{"compound": "Rh2O3", "space_group": "Immm", "experiment": "Rh2O3 (III, Pbca): band gap 1.2 eV", "method": "HSE06", "theoretical direct gap E_g^dir [eV]": 0.92}
{"compound": "NiSc2O5", "space_group": "C2/m", "method": "HSE06", "theoretical direct gap E_g^dir [eV]": 2.89, "density ρ [g/cm^3]": 4.51}
{"compound": "ZnZrN2", "space_group": "Pna21", "method": "HSE06", "theoretical direct gap E_g^dir [eV]": 4.04, "bandgap calculated with spin–orbit coupling (SOC) [eV]": 3.74}
{"compound": "Fe2S3", "space_group": "Cmc21", "method": "HSE06", "theoretical direct gap E_g^dir [eV]": 1.79}